Computed values

Compound & Symmetry & System & Functional & Remark & Result \\
\hline
Nb2RhAl3 & P63/mmc & - & RPA@r2SCAN & - & enthalpy of formation -0.6 eV/atom \\
Sr$_2$PtH$_6$ & Cmce & point defect H$_\text{i}^{0}$, 36-atom cell & HSE06 & - & calculated gap between the highest occupied and lowest unoccupied levels 0.000 eV \\
La$_2$ZnSi & P2$_1$/m & point defect C$_\text{i}^{0}$, 32-atom cell & PBEsol & - & mean density of states in a window of roughly ±0.4 eV centred on E$_F$ 0.914 states/eV per atom \\
Y$_6$Zn$_5$Al & Cmmm & - & BEEF-vdW & - & mean density of states in a window of roughly ±0.4 eV centred on E$_F$ 0.857 states/eV per atom \\
V$_3$Ni & Pm$\bar{3}$n & - & PBEsol & - & atomic volume 12 A^3/atom \\
Be$_2$Hf & P6/mmm & point defect Nb$_\text{Hf}$, 1 in 12 & r²SCAN & - & substitution energy 0.0 eV \\
UCuSb & P6$_3$/mmc & point defect Y$_\text{U}$, 1 in 12 & PBEsol & - & substitution energy -0.9 eV \\
Pt$_4$Pd$_3$Al & C2/m & - & HSE06 & - & mean density of states in a window of roughly ±0.4 eV centred on E$_F$ 0.721 states/eV per atom \\
Ag$_7$Cu$_3$ & P4mm & - & optPBE-vdW & - & calculated band gap 0.0 eV \\
PtSeTe & C2/m & (010) surface, 9.9 Å film & r²SCAN & - & WF 5.1 eV \\
MgYPd$_2$ (110) surface & P4/mmm & 9.5 Å film & TASK & - & WF 3.2 eV \\
W$_2$P$_3$ & C2/m & point defect v$_\text{P}^{0}$ (site 1 of 3), 30-atom cell, W-rich & r²SCAN & - & E$_{form}$ 2.7 eV \\
Nb4GaC2 & R-3m & neutral Ga-on-C antisite, 28-atom cell & r²SCAN & - & mean density of states in a window of roughly ±0.4 eV centred on E$_F$ 0.464 states/eV per atom \\
WSi$_2$C$_3$ & P3m1 & point defect Sn$_\text{C}$ (next to 1 Si and 3 W), 16.7% Sn & r²SCAN & - & mean density of states in a window of roughly ±0.4 eV centred on E$_F$ 0.321 states/eV per atom \\
La$_2$RhGa (010) surface & P2$_1$/m & 7.8 Å film & r²SCAN & - & WF 2.9 eV \\
Sc$_6$Al$_2$N & Fm$\bar{3}$m & point defect v$_\text{Sc}^{0}$, 36-atom cell, from the pure elements & MACE-MPA-0 (machine-learned potential) & - & E$_{form}$ 1.9 eV \\
LaRhSi (001) surface & P2$_1$3 & 9.5 Å film & r²SCAN & - & surface formation energy 1.4 J m⁻² \\
W2SnS4Se2 & P1 & As substituting for S (site 4 of 4), 1 in 16 & HSE06 & - & calculated widest DOS gap near the Fermi level E$_F$ 0.465 eV; calculated gap between the highest occupied and lowest unoccupied levels 0.000 eV \\
As$_2$Se$_3$ & C2/m & point defect Ti$_\text{As}$ (6-fold site), 4.17% Ti & r2SCAN+rVV10 & - & lattice constant a 13.62 Å; cell length b 3.763 Å; c-axis lattice parameter 9.457 Å; mean dopant–neighbour distance over the 6 closest atoms 2.586 Å; lattice volume change on a per-atom basis 0.096 % \\
BaSrMgAs$_2$ (010) surface & Cmc2$_1$ & 17.3 Å film & r²SCAN & - & electron affinity χ 1.5 eV \\
V3Cr2 & I4/mmm & Fe substituting for Cr, 1 in 10 & r²SCAN & - & mean density of states in a window of roughly ±0.4 eV centred on E$_F$ 1.045 states/eV per atom \\
La$_3$TiAl$_2$O$_9$ & Cmmm & - & HSE06 & - & largest on-site spin moment 0.630 Bohr magnetons \\
In$_5$N$_2$AsSb$_2$ & Cm & - & N12 & doubtful: it includes the strain energy of another functional's geometry & enthalpy of formation 0.2 eV/atom \\
Ti$_4$AlSiN$_2$ & P$\bar{6}$m2 & - & PET-MAD-S 1.6 (machine-learned potential) & - & softest optical mode frequency at q = 0 (negative if unstable) 117.4 cm-1 \\
Cu$_2$SiSe$_3$ & Cmc2$_1$ & - & r²SCAN & - & enthalpy of formation -0.4 eV/atom \\
SnGe$_4$S$_2$Te$_3$ & Cm & point defect O$_\text{S}$ (3-fold site), 1 in 6 & PBEsol & - & substitution energy -1.2 eV \\
MgCoGa$_2$ (010) surface & P2$_1$/c & 10.7 Å film & HSE06 & - & mean density of states in a window of roughly ±0.2 eV centred on E$_F$ 0.334 states/eV per atom \\
UCuSb$_2$ (100) surface & P4/nmm & 8.6 Å film & LDA & - & mean density of states in a window of roughly ±0.2 eV centred on E$_F$ 2.658 states/eV per atom; spin polarization near the Fermi level 77.22 %; largest on-site spin moment 2.111 Bohr magnetons \\
Ge2C & P21 & neutral Ge vacancy (next to 4 Ge), 24-atom cell, Ge-rich & r²SCAN & - & E$_{form}$ 0.8 eV \\
Hf2RuGe2 & P4/mbm & neutral Hf vacancy, 30-atom cell, from the pure elements & rev-vdW-DF2 & doubtful: it includes the strain energy of another functional's geometry & E$_{form}$ 2.6 eV \\
BaSrPt (11$\bar{2}$0) surface & P3m1 & 8.8 Å film & HSE06 & - & WF 2.6 eV \\
BaLa$_2$S$_4$ & I$\bar{4}$2d & point defect Sb$_\text{S}$, 1 in 16 & HISS & - & calculated gap between the highest occupied and lowest unoccupied levels 0.865 eV; cell spin magnetic moment 1 Bohr magnetons; largest on-site spin moment 0.365 Bohr magnetons \\